DFT results

According to MVS, η-AuSn4 (Ccce) (uniaxially strained by +3% along [100], zero transverse strain) has a N(E) within ~0.2 eV of EF of 0.393 states/eV per atom.

According to r2SCAN meta-GGA, SeSn2 (P63/mmc) has a lowest zone-center optical phonon frequency (negative if imaginary) of -92.05 cm⁻¹.

According to r²SCAN+D3(BJ), As4Ge2HgMg (I-4) has a hole effective mass mh* harmonically averaged over directions of 0.104 m₀.

At the r²SCAN+D3(BJ)-ATM level, LaO6Y3 (R3) shows a V/N of 15.1 Å³ per atom.

At the rev-vdW-DF2 level, As2CsK2Rb3 (P3m1) (under uniaxial strain of -1% in the [0001] direction) shows a N(E) within ~0.2 eV of EF of 0.678 states/eV per atom.

At the r²SCAN+rVV10 level, Co2GeZr (Immm) shows a magnetic moment of 0.50 μB per atom.

According to GW (G₀W₀@HSE06), CuAu-ordered CuAlSe2 (P-4m2) (-0.8% uniaxial strain along [110]) has a computed minimum direct energy gap of 2.363 eV. In experiments on unstrained CuAlSe2 (I-42d), the band gap is 2.67 eV (direct).

At the DFT-LDA level, Al2B6Ga (R-3m) shows a computed band gap Eg of 0.00 eV.

According to RPA@r²SCAN, titanium orthosilicate (TiSiO4) (I-4m2) has a formation energy from the elements of -2.96 eV atom⁻¹.

At the r2SCAN meta-GGA level, Br4Cs3Fr2H (Cm) shows a density of 4.077 g/cm^3, a mean nearest-neighbour distance of 3.497 Å, a unit-cell parameter a of 16.14 Å, a unit-cell edge length b of 7.268 Å, a unit-cell parameter c of 11.42 Å and a conventional unit-cell parameter β of 134.9 degrees.

According to DFT (PBEsol), Fr4BiAsP4 (Fmm2) has a computed band gap Eg of 0.36 eV.

At the rVV10 level, Te4VW (P-6m2) shows a single-crystal elastic constant C44 of 14.06 GPa, a maximum local spin moment of 1.016 μB and a polycrystalline Poisson's ratio ν (Hill average) of 0.239.